{"formula": "wurtzite AlN with B on 4.17% of the cation sites and Y on 4.17% of the cation sites", "case": "stress-free, one quasi-random Al44B2Y2N48 cell, lowest unconstrained path found for polarization reversal in 48 formula units", "xc": "HSE06 on r2SCAN+rVV10 geometries", "remark": "not checked against measurements", "energy barrier for polarization reversal [meV per formula unit]": 72.3}
{"formula": "polar orthorhombic (Pca21) ZrO2 with La on 3.12% of the cation sites, Sc on 3.12% of the cation sites and compensating vacancies on 1.56% of the O sites", "case": "stress-free, one quasi-random Zr30LaScO63 cell, uniform polarization reversal with the polar and spacer layers swapping roles", "xc": "DFT (PBEsol)", "remark": "not checked against measurements", "energy barrier for polarization reversal [meV per formula unit]": 37.6, "energy of the switched state relative to the initial state, with the dopant sites unchanged [meV per formula unit]": 16.6, "ferroelectric polarization Ps along c, half of the total reversal 2P_s [μC/cm2]": 48.6}
{"formula": "polar orthorhombic (Pca21) HfO2 with Sc on 3.12% of the cation sites and V on 3.12% of the cation sites", "case": "stress-free, one quasi-random Hf30ScVO64 cell, uniform polarization reversal with the polar and spacer layers swapping roles", "xc": "r2SCAN+rVV10", "remark": "not checked against measurements; another path to the same state is lower", "energy barrier for polarization reversal [meV per formula unit]": 70.4}
{"formula": "wurtzite Zn0.67Mg0.33O with Se on 4.17% of the anion sites", "case": "stress-free, one quasi-random Zn32Mg16O46Se2 cell, lowest unconstrained path found for polarization reversal in 48 formula units", "xc": "r2SCAN+rVV10", "remark": "not checked against measurements", "energy barrier for polarization reversal [meV per formula unit]": 57.7}
{"formula": "polar Pca2₁ phase of ZrO2 with 6.25 cat.% Ce", "case": "(111) layer, +1% biaxial strain, one quasi-random Zr30Ce2O64 structure, lowest polarization-inversion path found with no constraint on the path, 32 formula units", "xc": "DFT (r2SCAN)", "remark": "not checked against measurements; its saddle is one of uniform reversal", "energy barrier for polarization reversal [meV per formula unit]": 26.6}
{"formula": "wurtzite GaN with 16.7% Zn and 16.7% Ti on the cation sublattice", "case": "(0001) film, -2% biaxial strain, Ga32Zn8Ti8N48 SQS cell, homogeneous polarization switching via the h-BN-like structure", "xc": "DFT (PBEsol)", "remark": "not checked against measurements", "energy barrier for polarization reversal [meV per formula unit]": 489.3, "energy of the switched state relative to the initial state, with the dopant sites unchanged [meV per formula unit]": -0.2, "ferroelectric polarization Ps along c, half of the total reversal 2P_s [μC/cm2]": 138.6}
{"formula": "polar Pca2₁ HfO2 containing Sc on 6.25% of cation sites together with compensating O-site vacancies on 1.56% of O sites", "case": "Hf30Sc2O63 SQS (one configuration), (111) film strained biaxially by +2%, collective polarization reversal, o-t-o path", "xc": "DFT (LDA)", "remark": "not checked against measurements", "energy barrier for polarization reversal [meV per formula unit]": 50.5, "energy of the switched state relative to the initial state, with the dopant sites unchanged [meV per formula unit]": 7.6, "ferroelectric polarization Ps along c, half of the total reversal 2P_s [μC/cm2]": 48.5}
{"formula": "polar orthorhombic (Pca21) ZrO2 with N on 3.12% of the anion sites and Cl on 3.12% of the anion sites", "case": "free of stress, Zr32O60N2Cl2 per cell, coherent 180° polarization switching through the tetragonal (t) phase", "xc": "DFT (PBEsol)", "remark": "not checked against measurements", "energy barrier for polarization reversal [meV per formula unit]": 73.1, "energy of the switched state relative to the initial state, with the dopant sites unchanged [meV per formula unit]": 7.6, "ferroelectric polarization Ps along c, half of the total reversal 2P_s [μC/cm2]": 52.2}